DFT (PBEsol) gives LiZn5O3F5 (space group R3m) a volume of 11 Å³ per atom.
rev-vdW-DF2 predicts that Ge3Si5C5Sn3 (space group P3m1) (+1% uniaxial strain along [1-100]) has a volume of 16 Å³ per atom.